Computed values

a single Ni adatom on Pt(111) with both in-plane lattice constants reduced by 3% was studied in r²SCAN+rVV10, where its distance to the nearest Pt atom (at the easiest hop's saddle) equals 2.37 Å, its height above the clean surface's outermost atom (at the easiest hop's saddle) equals 1.86 Å, its Bader charge (at the easiest hop's saddle) equals 0.56 e and its magnitude of its Hirshfeld spin moment (at the easiest hop's saddle) equals 1.31 μB.